r2SCAN shifted to the HSE06 gap predicts that Cs2TlRuF6 (space group #225) has a direct-transition absorption coefficient α(589 nm) of 0.00 per μm and an ideal solar cell efficiency for a 0.5 μm thick absorber with direct absorption only of 0.4 %.

r2SCAN+U shifted to the HSE06 gap gives Ca6MoO8 (space group #139) a direct-transition absorption coefficient α(589 nm) of 0.0058 per μm and an ideal solar cell efficiency for a 0.5 μm thick absorber with direct absorption only of 1.1 %.

r2SCAN shifted to the HSE06 gap predicts that TcSeS (space group F-43m) has a direct-transition absorption coefficient α(589 nm) of 33 per μm and an ideal solar cell efficiency for a 0.5 μm thick absorber with direct absorption only of 15.7 %.

r2SCAN shifted to the HSE06 gap gives CrAsSe (space group #198) a direct-transition absorption coefficient α(589 nm) of 8.8 per μm and an ideal solar cell efficiency for a 0.5 μm thick absorber with direct absorption only of 18.9 %.